amorphous SiO2 with 4.1 OH per nm², reaction O-H* + WCl5 → O-WCl4* + HCl at a full inhibitor layer of bis(dimethylamino)dimethylsilane (bound by SiMe2(NMe2)2 + H* → SiC4H12N* + C2H7N; 2.1 per nm²), less one molecule per cell,, 1.45 nm² cell, gas at 10 Pa; transition-state theory on optB88-vdW//r2SCAN+rVV10 (remark: not checked against measurements; one patch of a glass that a learned potential made; the reference layer relaxed to a lower form; the slab has a lower form; with estimated vibrations); Arrhenius activation energy of the reaction from the adsorbed state at 400 °C 0.90 eV; log10 of the surface reaction rate constant relative to the adsorbed state, k in s⁻¹, T = 400 °C 6.5; log10 of the back-reaction rate constant in s⁻¹ at 400 °C 9.1; lg of the reactive collision probability at the surface at 400 °C -4.1